Calculated properties

Compound  System  Functional  Remark  Nearest-neighbor distance of the O atom, to Pt [angstrom]  Bader partial charge of O [e]
interstitial O in a stack of amorphous ZrO2 between Pt(111) electrodes  3.7 Å inside the electrode from interface 1, 9.9×10¹³ per cm²  r2SCAN  one site in one model  1.99  -0.82